Electrons in SrAg2SiSe4 in I222 was studied in HSE06+SOC, where its Seebeck coefficient (1e+18 cm⁻³ doping, 300 K) equals -303 uV/K, its Seebeck coefficient (1e+19 cm⁻³ doping, 300 K) equals -128 uV/K and its Seebeck coefficient (1e+20 cm⁻³ doping, 300 K) equals -36 uV/K.